Calculated properties

Within r2SCAN, Ta3Si5P (C2) is found to have a formation energy from the elements of -0.5 eV/atom.

Within r²SCAN+U, Ca1 F6 Li1 Ni1 (C2/c, no. 15) is found to have a formation energy from the elements of -3.0 eV/atom.

Co1 O4 Pd1 Ra2 (I4/mmm, no. 139) was studied in r²SCAN+U, where its formation energy from the elements equals -1.8 eV/atom.

Within r²SCAN+U, Ge1 O3 V1 (R3c, no. 161) is found to have a formation energy from the elements of -1.9 eV/atom.

Mn2 P3 Sc3 (P4/nmm, no. 129) was studied in PBEsol, where its formation energy from the elements equals -1.2 eV/atom.

Pb5 Rh4 (Fmmm, no. 69) was studied in r2SCAN, where its formation energy from the elements equals -0.1 eV/atom.

FeOCl-type ZrNBr was studied in r²SCAN+D3, where its formation energy from the elements equals -1.9 eV/atom.

Within r²SCAN+U, Ba2Ni2O5 (Amm2) is found to have a formation energy from the elements of -1.9 eV/atom.